Simulation summary

| Compound | Symmetry | Case | Method | Remark | Result | experiment |
|---|---|---|---|---|---|---|
| RuCo3Ni3 | R3m, No. 160 | (11-20) facet, d_slab = 3.8 Å | PBEsol | - | density of states N(E) averaged over approximately E_F ± 0.2 eV 1.590 states/eV per atom; electron spin polarization in an energy window around E_F -60.22 %; maximum local spin moment 1.918 μB | - |
| zinc blende AlN | - | - | optB86b-vdW | - | bulk elastic modulus 199 GPa | AlN (wurtzite, P63mc): bulk modulus 209 GPa (ultrasonics) |
| BaPd2InAl | P4/nmm, No. 129 | (100) facet, d_slab = 4.6 Å | WC | doubtful: it includes the strain energy of another functional's geometry | γ_surf 0.88 J m⁻² | - |
| Y6As5Bi | C2/m, No. 12 | H_i⁰, 36-atom simulation cell | r2SCAN | - | largest displacement of a host atom 0.188 angstrom | - |